Compound, Space group, Case, Functional, Remark, E_surf [J m⁻²], experiment
rhombohedral Ag1 Te4, "R-3m, #166", (01-15)-oriented surface, r2SCAN+rVV10, -, 0.4, -
tetragonal Bi3 Co1 Hf3 Rh2, "I-4m2, #119", "(116)-oriented surface, without spin polarization", r2SCAN, -, 1.5, -
Tl5SrTiVS8, P2, (100) surface, r2SCAN+rVV10, -, 0.3, -
orthorhombic Ba5 Cu4 Pd4, "Immm, #71", (010)-oriented surface, r2SCAN+rVV10, -, 0.4, -
orthorhombic K1 Rb1 Te4 Zn3, "Ima2, #46", (321)-oriented surface, r2SCAN+rVV10, -, 0.3, -
tetragonal Ba1 Cs1 Sb1, "P4/nmm, #129", (001)-oriented surface, r2SCAN, -, 0.2, -
tetragonal Ni2 Si2 Sm1, "I4/mmm, #139", "(001)-oriented surface, without spin polarization", PBEsol, -, 1.9, -
cubic O6 Te1 Tl2 W1, "P2_13, #198", (100)-oriented surface, r2SCAN, -, 0.2, -
tetragonal Al2 Ga1 Zn1, "P4/mmm, #123", (001)-oriented surface, r2SCAN+rVV10, -, 1.0, -
tetragonal Ge1 Mo1 Tc2, "P4_2/mmc, #131", (100)-oriented surface, r2SCAN, -, 1.8, -
(As2)(S6)2(As4O6)2, R-3m, (11-23) surface, r2SCAN+rVV10, perhaps lowered by a distortion, 0.1, -
trigonal As2 Mg2 Sr1, "P-3m1, #164", (0001)-oriented surface, r2SCAN+rVV10, -, 0.8, -
cubic C3 Y4, "I-43d, #220", (100)-oriented surface, r2SCAN, -, 1.4, -
cubic Nb1 Tc2 W1, "Fm-3m, #225", (331)-oriented surface, r2SCAN, -, 3.0, -
monoclinic O11 Ta4 Tl2, "C2/c, #15", (31-3)-oriented surface, r2SCAN, -, 1.0, -
cubic Si, "Ia-3, #206", (111)-oriented surface, r2SCAN, -, 1.3, "Si (Fd-3m): surface energy = 1.23 J/m² ((111) face, fracture surface energy)"
cubic Ba3 Pb1 Se4, "Pm-3m, #221", (100)-oriented surface, r2SCAN+rVV10, -, 0.4, -
tetragonal As3 Se1 Sn4, "I4/mmm, #139", (105)-oriented surface, r2SCAN, -, 0.4, -
tetragonal Ba2 F1 K1 O4 Si1, "I4/mcm, #140", (101)-oriented surface, r2SCAN, -, 0.7, -
trigonal Ca9 In3 O2, "P-3m1, #164", (10-12)-oriented surface, r2SCAN, -, 0.8, -
tetragonal Nb1 O4 Sr2, "I4/mmm, #139", (102)-oriented surface, PBEsol, -, 0.9, -
tetragonal Bi4 O13 Ta18, "P4/mmm, #123", (001)-oriented surface, r2SCAN, -, 0.4, -
Mg3VS4, I4/mmm, (100) surface, r2SCAN+rVV10, -, 0.7, -
NaLiCa4Sb2O2, P2/m, (011) surface, r2SCAN+rVV10, -, 0.9, -
rhombohedral B2 Mg2 N1, "R-3m, #166", (10-11)-oriented surface, r2SCAN, -, 1.0, -
Co2OsGe4, I41/a, "(211) surface, no spin", r2SCAN, -, 1.8, -
cubic Ba1 Ni2 P8, "Fm-3m, #225", "(210)-oriented surface, without spin polarization", r2SCAN, perhaps lowered by a distortion, 0.2, -
orthorhombic Al2 Ga4 P4 S3, "Cmc2_1, #36", (510)-oriented surface, r2SCAN, -, 0.6, -
tetragonal Ga1 Sn2 Ta5, "I4/mcm, #140", (001)-oriented surface, r2SCAN, -, 1.9, -
monoclinic Cs5 K1 O7 Ti2, "Pc, #7", (010)-oriented surface, r2SCAN, -, 0.4, -
MnAg3, Pm-3m, (111) surface, r2SCAN, -, 1.0, -
trigonal Hf1 Mg1 O6 Te1, "P312, #149", (0001)-oriented surface, r2SCAN, -, 1.6, -